First-principles data

crystal & space group & case & theory & remark & result \\
\hline
BaSrTi2O6 & Amm2 & +1.5% uniaxial strain along [010] & GGA-PBE & - & maximum first-shell Ba–neighbour separation r$_{max}$ 2.923 Å; mean ε$_{trans}$ -0.684 % \\
Ba$_{3}$Ti$_{2}$SnO$_{9}$ (barium titanium tin oxide) & Cmmm & at 5 gigapascals & r²SCAN & - & maximum first-shell Ba–neighbour separation r$_{max}$ 2.875 Å; volumetric strain -2.694 % \\
BaCaHf$_{2}$O$_{6}$ (barium calcium hafnium oxide) & Pm & +1.5% [010] uniaxial strain & GGA-PBEsol & - & maximum first-shell Ba–neighbour separation r$_{max}$ 3.071 Å; mean ε$_{trans}$ -0.419 % \\
BaSrHf2O6 & Pmm2, orthorhombic & +3.6% uniaxial strain parallel to [001] & GGA-PBE & - & maximum first-shell Ba–neighbour separation r$_{max}$ 3.134 Å; mean ε$_{trans}$ -0.821 % \\
Ba2OI2 & Cmmm & +2% uniaxial strain along [010] & GGA-PBE & - & maximum first-shell Ba–neighbour separation r$_{max}$ 2.629 Å; mean ε$_{trans}$ -0.551 % \\
orthorhombic BaBr2 & Pnma & at 8 GPa & GGA-PBEsol & - & maximum first-shell Ba–neighbour separation r$_{max}$ 3.403 Å; volumetric strain -17.28 % \\
BaNaP$_{6}$ (barium sodium phosphide) & Cm & [001], [010] shear strain component = +3.38% & r²SCAN & doubtful & maximum first-shell Ba–neighbour separation r$_{max}$ 4.111 Å \\